Task: estimate the DD-RSH-CAM result for geikielite (TiMgO₃).
Answer: calculated energy gap 6.76 eV
As measured, it has a band gap of 3.7 eV (298 K).

Q: What does DD-r²SCANH with spin-orbit coupling give for MgCu₂SiTe₂S₂ (C2, #5)?
A: The calculated energy gap is 2.30 eV.

Task: estimate the HSE result for WAl₇Y₂₄O₄₈ (P1, #1).
Answer: calculated energy gap 2.53 eV

Q: What does r²SCANh give for Mg16Ti7GeO32 (C2)?
A: The calculated energy gap is 4.99 eV.